Calculations on ruthenium monoboride in P-6m2, #187 with DFT-r2SCAN yield an e-ph resistivity at 300 K (I ∥ ab) of 4.966 μΩ-cm, a c-axis resistivity due to electron-phonon scattering at 300 K of 18.43 μΩ-cm, a λ of 0.239 and an electronic mean free path at T = 300 K of 16.71 nm. With DFT-PBEsol, we obtain for Lu2NS in R3m (on the lattice of Sc2NS) an e-ph resistivity at 300 K (I ∥ ab) of 15.03 μΩ-cm, a c-axis resistivity due to electron-phonon scattering at 300 K of 74.28 μΩ-cm, a λ of 0.295 and an electronic mean free path at T = 300 K of 7.958 nm. Calculations on ZrRu4Zn2Ge in P4/mmm, #123 with DFT-r2SCAN yield an e-ph resistivity at 300 K (I ∥ ab) of 22.33 μΩ-cm, a c-axis resistivity due to electron-phonon scattering at 300 K of 29.22 μΩ-cm, a λ of 0.412 and an electronic mean free path at T = 300 K of 3.967 nm. Calculations on Ir3Si in I4/mcm, #140 with DFT-PBEsol yield an e-ph resistivity at 300 K (I ∥ ab) of 86.91 μΩ-cm, a c-axis resistivity due to electron-phonon scattering at 300 K of 63.76 μΩ-cm, a λ of 0.461 and an electronic mean free path at T = 300 K of 3.258 nm.